Q: What does r2SCAN meta-GGA give for the (110) surface of MgZrPdCu in F-43m (6.8 Å film)?
A: The mean distance to the nearest neighbour is 2.690 Å, the distance between the film's outermost nuclei is 4.591 Å and the shortest distance between two atoms is 2.619 Å.

Task: estimate the DFT (PBEsol) result for the (10-11) surface of HoOF in R-3m (9.7 Å film).
Answer: mean distance to the nearest neighbour 2.189 Å, distance between the film's outermost nuclei 8.740 Å and shortest distance between two atoms 2.116 Å

Q: What does r2SCAN meta-GGA give for a (001)-oriented Cs2AgCl surface in Cmcm, No. 63 (slab thickness = 9.8 Å)?
A: The mean distance to the nearest neighbour is 3.285 Å, the distance between the film's outermost nuclei is 7.768 Å and the shortest distance between two atoms is 2.875 Å.

Task: estimate the r2SCAN meta-GGA result for a (111)-oriented AuCu3-type YPd3 surface (slab thickness = 4.7 Å).
Answer: mean distance to the nearest neighbour 2.801 Å, distance between the film's outermost nuclei 2.440 Å and shortest distance between two atoms 2.785 Å